Within phonons alone in r2SCAN, at 300 K, Sc3Se4 in Cmmm is found to have an electron mean free path λ (300 K) of 9.2 nm and an electron-phonon resistivity ρ_e-ph at T = 300 K of 28.57 micro-ohm cm.
Within HSE06, CuZn2AlS4 in I-42m (temperature: 300) is found to have a κ_L along the highest-κ_L direction (BTE, HSE06, 300 K) of 11.52 W/(m K), an average lattice thermal conductivity without isotope scattering at 300 K from the Boltzmann transport equation using HSE06 of 11.21 W/(m K), a four-phonon scattering fraction for heat-carrying phonons at 300 K (BTE, HSE06) of 13.1 %, a phonon mean free path at 50% cumulative lattice thermal conductivity at 300 K (BTE, HSE06) of 239.6 nm, a lattice contribution to the a-axis thermal conductivity at 300 K (HSE06 + BTE) of 10.86 W/(m K) and a lattice thermal conductivity κ_b at 300 K from HSE06 BTE calculations of 10.86 W/(m K).
Ca3SnTe4 in P4/mmm was studied in PBEsol, with HSE06's band energies, where its product of the electron mobility and the 3/2 power of the relative DOS effective mass equals 42 cm² V⁻¹ s⁻¹, its product of the hole mobility and the 3/2 power of the relative DOS effective mass equals 87 cm² V⁻¹ s⁻¹, its ab-plane hole mobility μ_h for tetragonal, trigonal or hexagonal symmetry equals 380 cm² V⁻¹ s⁻¹, its electron mobility μ_n parallel to c (tetragonal, trigonal or hexagonal symmetry) equals 14 cm² V⁻¹ s⁻¹ and its ambipolar charge-carrier mobility (μ_amb) equals 195.1 cm² V⁻¹ s⁻¹.
TiNi6Cu in P4/mmm was studied in r²SCAN, where its density equals 8.70 g/cm^3, its formation energy ΔE_cp relative to the most competing phases equals 42 meV per atom, its atomisation energy per atom equals 4.75 eV per atom and its density of states at the Fermi level equals 0.79 per eV per atom.